Calculated properties

When BaBiCuS3 (space group Cmcm) is calculated with HSE06, the calculated smallest direct gap is 2.313 eV. We ran DD-r2SCANH on AgGa2S3Br (space group Cm) and found that its calculated smallest direct gap is 2.966 eV. When Cd2Ge3O8 (space group C2/m) is calculated with HSE06, the calculated smallest direct gap is 3.630 eV. We ran DD-r2SCANH on PbZnTe2 (space group R3m) (-2% biaxial strain in the (0001) plane) and found that its calculated smallest direct gap is 1.592 eV. We ran BLYP on AgLaO2 (space group R-3m) and found that its calculated smallest direct gap is 3.380 eV. When LiLuNiPb (space group F-43m) (+1% (001) biaxial strain) is calculated with HSE06 (remark: doubtful: the k-points may have missed a band edge, or a crossing of bands), the calculated smallest direct gap is 0.987 eV. When In8P7Sb (space group P-4m2) (using the In8As7Sb cell parameters) is calculated with HSE06, the calculated smallest direct gap is 0.560 eV. When Lu2S2Te (space group P-3m1) is calculated with LDA, the calculated smallest direct gap is 1.887 eV. When Be2ZnHg5S8 (space group C2) is calculated with DD-r2SCANH, the calculated smallest direct gap is 1.707 eV. When HfCl4 (space group P2/c) (+1% (001) biaxial strain) is calculated with HSE06@PBE, the calculated smallest direct gap is 5.460 eV. We ran HSEsol on MgHg3S2TeSe (space group Pm) and found that its calculated smallest direct gap is 0.333 eV. We ran r2SCAN on TlPbBr3 (space group I4/mcm) and found that its calculated smallest direct gap is 2.350 eV.